Calculated properties

compound	symmetry	case	functional	remark	result	experimental value
GeSbTe3	C2/m, no. 12	-	DFT-PBEsol	-	enthalpy of formation -0.07 eV/atom	-
Co	-	(0001) surface slab, thickness t ≈ 15 Å	DFT (r2SCAN)	-	magnetization M 1.83 Bohr magnetons per atom	-
TiNiSb	F-43m	-	v2-sregTM	-	average DOS within approximately ±0.2 eV of the Fermi level 1.029 states/eV per atom; average Fermi velocity 2.563 10⁵ m/s	-
Hf3V	Fm-3m	-	PBEsol+SOC	doubtful: it includes the strain energy of another functional's geometry	ΔH_mix from the Im-3m end members V and Hf 91.50 meV atom⁻¹	-
V8Ni	I4/mmm, no. 139	neutral interstitial oxygen, 27-atom supercell, V-rich conditions	DFT-PBEsol	-	defect formation enthalpy ΔH_f -3.58 eV	-
Heusler ScCu2Al	-	titanium on the scandium site, sublattice concentration 1/8	MACE-MPA-0 (machine-learned potential)	-	ΔE_sub 0.35 eV	-
RbMgMnCl6	C2	(100) surface, 9.8 Å film	HSEsol	-	magnetization M 0.44 Bohr magnetons per atom	-
Ga6Al2N5P3	Pm, no. 6	-	DFT (r2SCAN)	-	unit cell dimension a 5.914 Å; lattice constant b 3.414 Å; c 11.18 Å	-
RbAu2PSe4	I222, no. 23	(010) surface plane, 8.0 Å slab	DFT (r2SCAN)	-	E_vac − E_VBM 5.52 eV	-
orthorhombic LaTaO4	-	rhodium on the tantalum site, doped with 12.5% rhodium	DFT (r2SCAN)	-	net spin magnetic moment per cell 2 μ_B; largest on-site spin moment 0.926 μ_B	-
AlBiSe	-	nanosheet	r2SCAN+D3(BJ)	-	conduction band minimum below the vacuum level 3.08 eV	-
Fe3GaAl2	P4/mmm, no. 123	-	PET-OMat-S (machine-learned potential)	-	enthalpy of formation -0.23 eV/atom	-
SnGe4S2Te3	Cm, no. 8	neutral tellurium vacancy (site 2 of 3), 30-atom supercell, referenced to the pure elements	DFT-PBEsol	-	defect formation enthalpy ΔH_f 1.65 eV	-
ordered Hf0.5Zr0.5Se2	Pc, no. 7	-	DFT (r2SCAN)	-	volume 23.1 Å3/atom	-
ordered PbS0.625Se0.375	Pm, no. 6	neutral lead vacancy (site 1 of 8), 32-atom supercell, referenced to the pure elements	SevenNet-0 (machine-learned potential)	-	defect formation enthalpy ΔH_f 1.43 eV	-
Ti2PtAl3	Imma, no. 74	neutral titanium vacancy (next to 10 Al and 2 Ti), 24-atom supercell, referenced to the pure elements	r2SCAN-L	doubtful: it includes the strain energy of another functional's geometry	defect formation enthalpy ΔH_f 2.40 eV	-
SnGeTe3	P-31m, no. 162	-	rVV10	-	enthalpy of formation -0.13 eV/atom	-
CsRb3RhO4	Cm, no. 8	-	DFT (r2SCAN)	-	strong-absorption edge at α = 10 × 10⁴ cm⁻¹ 1.965 eV; power reflection coefficient at 589 nm 25.14 %; real refractive index (589 nm) 2.705; optical constant k at λ = 589 nm 0.852; real refractive index (193 nm) 2.029; optical constant k at λ = 193 nm 1.299	-
Ca3LaAl8	R3m, no. 160	neutral aluminum vacancy (site 4 of 4), periodic cell with 48 atoms	hybrid DFT (HSE06)	-	average DOS within approximately ±0.4 eV of the Fermi level 0.425 states/eV per atom	-
BaPdZnAl	R3m, no. 160	(11-20) surface plane, 6.5 Å slab	TASK	-	work function φ 1.71 eV	-
TaW	P-1, no. 2	(001) surface plane, 9.1 Å slab	DFT-PBEsol	-	work function φ 4.80 eV	-
PtSeTe	P3m1, no. 156	neutral platinum vacancy (site 3 of 5), 45-atom supercell, referenced to the pure elements	r2SCAN+D3(BJ)	-	defect formation enthalpy ΔH_f 2.25 eV	-
HgSb2	I41/amd	(110) surface, 4.1 Å film	r2SCAN+SOC	-	calculated direct band gap 0.920 eV	-
Pt3In	P63/mmc	(0001) surface, 6.9 Å film	DFT (r2SCAN)	-	calculated band gap 0.00 eV	bulk Pt3In (Cu3Au type, Pm-3m): band gap 0 eV (a metal, no gap)
Hf3VN4	Pm-3m	-	DFT (LDA)	not the ground state; doubtful: it includes the strain energy of another functional's geometry	mixing energy relative to HfN and VN in the Fm-3m structure 62.88 meV atom⁻¹	-
LaV6Sn6	P6/mmm, no. 191	(10-11) surface plane, 12.7 Å slab	DFT-PBEsol	-	surface energy σ 1.52 J m⁻²	-
NbPd2Al3	P4/mmm, no. 123	-	PET-OMat-S (machine-learned potential)	without LO-TO splitting	top zone-centre optical mode 310 1/cm	-
Cd6S2Se3Te	P3m1	-	DFT-PBEsol	-	unit cell dimension a 4.281 Å; c 21.07 Å	-
Cd3Hg3S2Te4	Pm, no. 6	-	DFT (r2SCAN)	-	unit cell dimension a 7.764 Å; lattice constant b 4.491 Å; c 11.02 Å	-
La3AuAg3	Imm2, no. 44	-	MACE-MPA-0 (machine-learned potential)	-	K_0 48 GPa	-
OsSi	Pm-3m, no. 221	neutral osmium vacancy, periodic cell with 32 atoms	DFT-PBEsol	-	average DOS within approximately ±0.4 eV of the Fermi level 0.262 states/eV per atom	-
Nb3Rh	Pm-3n, no. 223	cadmium on the rhodium site, doped with 25% cadmium	optB88-vdW	-	average DOS within approximately ±0.4 eV of the Fermi level 1.031 states/eV per atom	-